Calculated properties

TiVN [P4/nmm], (100) surface, 7.5 Å film by BEEF-vdW → D(E) averaged from about 0.2 eV below to about 0.2 eV above E_F 0.802 states/eV per atom
ZrPtZnIn(110) slab [F-43m], film thickness 9.3 Å by PBEsol (remark: doubtful) → D(E) averaged from about 0.2 eV below to about 0.2 eV above E_F 0.326 states/eV per atom
L12 MnPt3(311) slab [Pm-3m], film thickness 3.5 Å by r2SCAN → D(E) averaged from about 0.2 eV below to about 0.2 eV above E_F 0.849 states/eV per atom, spin polarisation near the Fermi level 17.13 %, maximum site-projected spin moment 4.269 μB
LaYRhCu(110) slab [F-43m], film thickness 4.9 Å by r2SCAN (remark: doubtful) → D(E) averaged from about 0.2 eV below to about 0.2 eV above E_F 0.827 states/eV per atom
PtIn2(101) slab [I4/mcm], film thickness 8.5 Å by HSE06 → D(E) averaged from about 0.2 eV below to about 0.2 eV above E_F 0.405 states/eV per atom
HfTi4C2N3(001) slab [C2/m], film thickness 19.3 Å by TM → D(E) averaged from about 0.2 eV below to about 0.2 eV above E_F 0.325 states/eV per atom
Zr5In [Cmmm] by vdW-DF3-opt2 → D(E) averaged from about 0.2 eV below to about 0.2 eV above E_F 1.184 states/eV per atom
Lu2Au2In(100) slab [P4/mbm], film thickness 3.9 Å by rMS-RPBEl (remark: doubtful) → D(E) averaged from about 0.2 eV below to about 0.2 eV above E_F 0.740 states/eV per atom
WRu3CoSi5 [P4mm], (110) surface, 4.1 Å film by r2SCAN+rVV10 → D(E) averaged from about 0.2 eV below to about 0.2 eV above E_F 0.605 states/eV per atom
TiNbCAs(11-20) slab [P-3m1], film thickness 8.1 Å by r2SCAN+D3(BJ)-ATM → D(E) averaged from about 0.2 eV below to about 0.2 eV above E_F 0.339 states/eV per atom
LaBi2Sb2 [Cmcm] by HLE17 → D(E) averaged from about 0.2 eV below to about 0.2 eV above E_F 0.598 states/eV per atom
Y2Au2Pb, (100) film, roughly 8 angstroms thick by PBEsol (remark: doubtful) → D(E) averaged from about 0.2 eV below to about 0.2 eV above E_F 0.652 states/eV per atom